- Rb2InCrF6 (Fm-3m): r²SCAN+U crystal density 4.19 g/cm^3
- SrLaMnO4 (I4mm): r²SCAN+U crystal density 6.07 g/cm^3, Fermi-level density of states 0.148 per eV per atom
- U2ReOs2 (Cmcm), non-spin-polarized: r²SCAN crystal density 20.14 g/cm^3, cohesive energy per atom 7.02 eV/atom, Fermi-level density of states 0.954 per eV per atom
- Li3Sc3Nb2C4 (R-3m): GGA-PBEsol crystal density 3.56 g/cm^3, Fermi-level density of states 0.41 per eV per atom
- CaMnO2(OH)2 (C2/c): GGA-PBE crystal density 3.16 g/cm^3, decomposition energy (negative if stable) 59 meV/atom, cohesive energy per atom 4.65 eV/atom
- dolomite-type YbCr(BO3)2: r²SCAN+U crystal density 5.70 g/cm^3, decomposition energy (negative if stable) 15 meV/atom
- BaTiS3 (Cmc2_1): GGA-PBE crystal density 3.99 g/cm^3, decomposition energy (negative if stable) -7 meV/atom, cohesive energy per atom 4.96 eV/atom, Fermi-level density of states 0.01 per eV per atom
- Al2B2P2O11 (Cm): GGA-PBE crystal density 1.39 g/cm^3, decomposition energy (negative if stable) 42 meV/atom, cohesive energy per atom 6.08 eV/atom